Calculated properties

| Formula | Symmetry | System | Functional | Remark | Result |
|---|---|---|---|---|---|
| C on N's site with added H near the interface of Si3N4 on the polar faces of GaN | - | 3.9 Å into the GaN from interface 1, the Ga face, (0001), of GaN against Si3N4 | r²SCAN | one site in one model; shallow levels aren't counted | stable charge from the valence band maximum to the conduction band minimum of GaN 0.00 e |
| diamond cubic silicon | Fd-3m, No. 227 | Ga on a lattice site next to Se on a lattice site, charge 0, spin 1/2, about C3v symmetry, nucleus: Si with 4 Si at 2.35 to 2.36 Å, 3.86 Å from the atom with the most spin, mean of 3 alike | DD-PBE0 on HSE06 geometries | probably depends on the cell's size | atomic spin population (Voronoi partitioning) 0.008 electrons |
| Si–N bond cleavage in SiF3-N(CH3)2 (a cluster model of SiCN) by HF in aqueous solution | - | 3 further explicit waters, etchant at 1 mol/L, associative path | PBE0-D3(BJ)/SMD//B3LYP-D4 | this method missed its lab check; no saddle was found, so a constrained structure stands in for it | Gibbs free energy change at 25 °C on going from the separated reactants to transition state 4 (breaking of the Si-N bond) -14.5 kJ/mol |
| the reaction WOF4* → WOF3* + F* on Si-terminated tetragonal WSi2(112) precovered with 12.1 O per nm² | - | 1.24 nm² cell | RPBE//rev-vdW-DF2 | the surface itself rearranges; an adsorbed state may be short-lived; it may split as it lands; the barrier may be too high, as the path starts above the reactants' lowest state; the layer rearranges into a higher form than its reference, and a lower one may exist; may include a further rebuilding of the surface; DFT didn't follow the whole path; an earlier saddle may be higher; the reactant is unbound in this method, so this means little | activation energy from the adsorbed reactant 0.89 eV |